DFT results

monoclinic CdC4N2H4Cl2 (C2/m, no. 12) by r2SCAN+rVV10 -> enthalpy of formation -0.33 eV/atom
orthorhombic CeYTe6 (Amm2, no. 38) by r2SCAN+rVV10 -> μ_0M 0.038 T, spin polarization ratio at the Fermi level 42 %
monoclinic Ce2UNpN4 (P2/m, no. 10) by r2SCAN -> number of electrons in occupied 2p states per N atom 3.8, nitrogen 2p band centre (filled states only, Fermi level at zero) -3.54 eV
orthorhombic LaInGaSn (Pmmm, no. 47) by r2SCAN -> EFG V_zz (Sn) 17.4 ×10²¹ V/m², quadrupole asymmetry parameter for tin 0.05
rhombohedral Ba8BiAs3I4 (R-3m, no. 166) by r2SCAN+rVV10 -> enthalpy of formation -1.70 eV/atom
rhombohedral SrZnO2 (R-3m, no. 166) by r2SCAN -> C11 85.3 GPa, C12 35.2 GPa, C13 51.3 GPa, C33 194 GPa, C44 3.2 GPa, C14 -2.8 GPa
tetragonal FeCoPdPt (I-4m2, no. 119) by r2SCAN -> volume-specific absorption cross-section σ_abs/V of a small sphere in H₂O (400–700 nm) 12 μm²/μm³, volume-specific absorption cross-section σ_abs/V of a small sphere in H₂O (700–1350 nm) 4.1 μm²/μm³
orthorhombic Y3Sc (Pmm2, no. 25) by r2SCAN -> enthalpy of formation 0.04 eV/atom
RhPt3Ga2 (Pmc21) by r2SCAN -> N(E_F) including spin-orbit coupling 0.43 per eV per atom
monoclinic K2PbThTe4 (P2/m, no. 10) by r2SCAN+rVV10 shifted to the HSE06 gap -> long-wavelength refractive index 2.71, high-frequency dielectric constant 7.32, optical constant n at 589 nm 3.13, Δn (long-wavelength limit) 0.300, Δn at 589 nm 0.539, threshold energy for direct absorption of 1 per micrometer 2.39 eV
rhombohedral Cu3Hf3S8 (R-3m, no. 166) by r2SCAN -> mean atomic volume 19.4 Å³ per atom
cubic Na4BrCl3 (Pm-3m, no. 221) by r2SCAN -> energy above the hull (EAH) 10 meV/atom, atomization energy per atom 3.21 eV/atom, ρ_calc 2.49 g/cm^3